formula & space group & functional & n(Hg 5d) per atom summed over filled states & DOS-weighted average of E − E$_{VBM}$ over occupied Hg 5d states [eV] & n(Br 4p) per atom summed over filled states & DOS-weighted average of E − E$_{VBM}$ over occupied Br 4p states [eV] & n(F 2p) per atom summed over filled states & DOS-weighted average of E − E$_{VBM}$ over occupied F 2p states [eV] \\
\hline
Hg2Br3F & C2/m & r2SCAN+rVV10 & 9.9 & -5.35 & 5.5 & -1.51 & 5.7 & -2.75 \\